low-density a-InGaZnO4 model with ρ = 5.24 g·cm⁻³, O atom (bonded to 2 In and 1 Ga; 3.06 Å from the defect) at interstitial H (charge +1; as a hydroxyl; nearest metals In at 2.6 Å, In at 2.6 Å, In at 2.9 Å, Ga at 3.1 Å and In at 3.1 Å) | LAK on r2SCAN geometries (remark: such values missed their lab check; a learned potential made the glass) | nuclear quadrupole coupling constant C_Q of ¹⁷O 3.94 MHz